{"compound": "aqueous [VO(C4H4O6)(OH)(H2O)2]", "system": "distorted octahedral, singlet, ligand bound by 1 alcohol O and 1 carboxyl O, protonated at alcohol O and carboxyl O; ligand, in any protonation state: L-tartrate", "method": "B3LYP-D4/C-PCM with no outer waters", "d(V–O, ligand alcohol) [Å]": 1.806, "bond length r(V–O) to the ligand's carboxyl group [Å]": 1.989, "V–O distance (terminal oxo) [Å]": 1.575, "V–O_OH distance [Å]": 1.789, "d_min(V–OH2) [Å]": 2.094, "maximum V–O(water) bond length [Å]": 2.506}